Compound & Space group & Case & experimental value & Method & ΔHf [eV atom⁻¹] \\
\hline
Br3 Cd1 Li1 & R3c & - & - & r²SCAN+rVV10 & -1.3 \\
Ba2 F4 Nb1 O2 & I4/mmm & - & - & r²SCAN+rVV10 & -3.7 \\
Mg1 O6 P1 V1 & P1 & - & - & r²SCAN & -2.6 \\
Rb₂SiF₆ (rubidium hexafluorosilicate) & Fm3̄m & - & formation enthalpy -678.4 kcal/mol (298 K) & r²SCAN+rVV10 & -3.5 \\
Li1 N1 O1 Ti1 & Pbcm & NM calculation & - & r²SCAN & -2.2 \\
RbScO2 & R-3m & - & - & r²SCAN & -2.9 \\
Pd4 Se1 & P4̄2₁c & - & - & r²SCAN & -0.2 \\
As1 Mn1 Pd2 & Fm3̄m & - & - & r²SCAN & -0.4 \\